DFT results

When a Zn atom (neighbours O at 1.87 and 1.98 Å; H at 1.59 Å; nearest metal Zn at 2.64 Å; 1.59 Å from the defect) at an O vacancy holding one H (charge -1; as H on metal; the missing O was bonded to 1 Ga and 2 Zn; nearest metals Zn at 1.2 Å, Zn at 1.8 Å, Ga at 1.9 Å, Zn at 3.3 Å and Ga at 3.8 Å) in low-density non-crystalline InGaZnO₄ (mass density 5.53 g/cm³) is calculated with HSE06 ΔSCF on r²SCAN geometries (remark: not checked against measurements; a learned potential made the glass; it may ionize in a larger cell; metals trap two of the electrons, and in HSE06 such forms are almost never as stable as charge +1; without the cell's charged background, about 0.2 eV higher per unit of positive charge), the ΔBE(Zn 2p) relative to the Zn mean in the defect-free film is 0.16 eV.
When a Ga atom (bonded to 4 O; 3.79 Å from the defect) at an O vacancy holding one H (charge +1; as H on metal; the missing O was bonded to 3 Ga; nearest metals Ga at 1.9 Å, Ga at 2.0 Å, Ga at 2.3 Å, Ga at 3.4 Å and Ga at 3.4 Å) in amorphous gallium-zinc oxide (5:1 Ga:Zn) is calculated with r²SCAN (remark: such values missed their lab check; a learned potential made the glass), the NQCC C_Q for Ga-71 is 8.1 MHz and the electric field gradient asymmetry parameter is 0.85.
When Al(C₂H₅)₂F on Al-terminated NiAl(100) is calculated with detailed balance with unit sticking on rev-vdW-DF2 (remark: this method missed its lab check on binding energies; some starts fell apart, so it may be short-lived), the lg(k_des/s⁻¹) at T = 200 °C is -3.5, the lg(k_des/s⁻¹) at T = 300 °C is 0.3 and the lg(k_des/s⁻¹) at T = 400 °C is 3.0.
When the reaction Al(N(CH3)2)3* → Al(N(CH3)2)2* + N(CH3)2* on Al/Sc-terminated Al3Sc(111) precovered with 2.0 Me-amd per nm² (2.03 nm² cell, Me-amd: N,N'-dimethylacetamidinate) is calculated with harmonic transition-state theory on r²SCAN+rVV10//rev-vdW-DF2 (remark: the same calculation in rev-vdW-DF2 missed its lab check on clean surfaces' barriers; may be too fast, as any rise to the separated fragments isn't counted), the log10 of the rate constant of the forward reaction in s⁻¹ at 200 °C is 5.9, the log10 of the rate constant of the forward reaction in s⁻¹ at 300 °C is 7.1, the log10 of the rate constant of the forward reaction in s⁻¹ at 400 °C is 8.0 and the log10 of the reactive sticking coefficient at 300 °C, neglecting site blocking by the layer is 0.0.
We ran HSE06 on r²SCAN geometries on a Ga atom (bonded to 4 O; 3.04 Å from the defect) at interstitial H (charge -1; as a hydroxyl; nearest metals Zn at 2.4 Å, Zn at 2.5 Å, Ga at 2.6 Å, Zn at 2.7 Å and Ga at 2.9 Å) in amorphous gallium-zinc oxide (1:1 Ga:Zn) (remark: such values missed their lab check; a learned potential made the glass; metals trap two of the electrons) and found that its NQCC C_Q for Ga-71 is 17.1 MHz.
When the reaction OH* + EtOH → OEt* + H2O (surface group's replacement) on hydroxylated β-Ga2O3(010), with 5.8 terminal OH and 5.8 bridging OH per nm² (1.37 nm² cell) is calculated with transition-state theory on r²SCAN+rVV10 (remark: not checked against measurements; the barrier may be largely the molecule's release from another site; the products lie above the transition state), the log10 k (s⁻¹) for barrier crossing from the adsorbed state, 400 °C is 8.1.
When the reaction O-SiMe(NMe2)2* + H2O → O-SiMe(NMe2)(OH)* + HNMe2 (co-reactant's ligand exchange; following O-H* + SiMe(NMe2)3 → O-SiMe(NMe2)2* + HNMe2; the grafted Si is bonded to one O of the surface) on α-cristobalite SiO₂(101) with a single-silanol density of 4.9 nm⁻² (A_cell = 1.63 nm²) is calculated with r²SCAN+rVV10, the difference in surface-normal dipole per cell, reacted surface without any gaseous product minus the step's starting surface (positive towards the vacuum) is -0.23 e Å.
When the etch step SOCl2(g) → 2 Cl (each on 1 W) + SO (on 1 O) (SOCl2 breaking its S-Cl bond) on clean m-WO₃(001) (1.08 nm² slab cell) is calculated with rev-vdW-DF2//r²SCAN+rVV10 (remark: not checked against measurements), the energy barrier from the adsorbed state is 0.56 eV, the E_TS − E_separated reactants is 0.04 eV, the backward reaction barrier is 0.48 eV and the overall barrier (largest rise from any state to a later one) is 0.56 eV.
We ran PBEsol on the band of the symmetric Ti-O stretch of O bonded to three Ti (the lower in wavenumber of 2 such; 11 modes per cell) on TiN(111), with a full layer of O in the places of the next N (0.9 nm² per periodic cell) (remark: not checked against measurements; an idealized termination) and found that its IR intensity per cell with the field normal to the surface is 0.0 km/mol.
When near-interface trivalent silicon (two Si back bonds, one O back bond), HfSiO₄ on Si(001) (0.7 Å into the Si from interface 1, the upper (001) face of Si against HfSiO4, total charge +1, reaction: Si-H → bare Si + H in a nearby bond) is calculated with r²SCAN + transition-state theory with a kT/h prefactor (remark: one path at one site in one model; the same calculation in HSE06 missed its lab check), the decadic logarithm of the ZPVE-corrected rate constant of the reverse reaction in s⁻¹ at 125 °C is 3.6 and the decadic logarithm of the ZPVE-corrected rate constant of the reverse reaction in s⁻¹ at 400 °C is 7.6.
When an O atom (bonded to 1 Si at 1.69 Å, 1 Ga at 1.87 Å and 1 In at 2.33 Å; 3.0 Å from the defect's centre; 0.1 Å into the amorphous InGaZnO4 from the interface) at an O vacancy with added S (charge 0; 1.5 Å into the amorphous InGaZnO4 from the interface) in a stack of a-SiO₂-coated a-InGaZnO₄ is calculated with r²SCAN ΔSCF on HSE06 geometries (remark: atoms' shifts narrowly missed their lab check; one small model of the interface), the ΔBE (O 1s, same atom, with defect minus without) is -0.23 eV.
When tantalum replacing carbon (TaC) in 4H-SiC (4H polytype, C k site, charge state +3, off-site Ta resembling an interstitial-vacancy pair, free-carrier scattering neglected, defect concentration 1×10²⁰ cm⁻³, directionally averaged) is calculated with PBEsol (partly with r²SCAN force constants) + T-matrix and Boltzmann transport (remark: the same calculation in r2SCAN missed its lab check on dopants that give free carriers; the defect's scattering is probably a little low; from a small supercell, whose images affect the defect strongly), the lattice thermal conductivity at 300 K with defect scattering from force-constant changes only is 153 W m⁻¹ K⁻¹.